DFT results

According to HSE06 ΔSCF on r2SCAN+rVV10 geometries, an O atom (in C4H10O3P; bonded to P, and to Si of the surface) of reacted BuPO3H2 (split into C4H10O3P (on Si) and H (on O)) on dried amorphous SiO2, with strained, exposed Si and 1.4 free OH per nm² (coverage 0.69 per nm²) (remark: not checked against measurements; one small patch, and a learned potential made the glass; the surface is metastable, as it has a lower form; other products may be lower) has a core-level O 1s binding-energy shift (relative to O bonded to P in gaseous BuPO3H2) of 2.16 eV. According to RPBE, Ru on the Si site at the (131) twin boundary in C54 TiSi2 (boundary solute density of one atom per 0.73 nm², a, b and c assigned from shortest to longest axis) (remark: not checked against measurements) has a segregation energy at the most stable site, relative to a substitutional site in bulk TiSi2 (negative = favorable segregation) of -1.34 eV.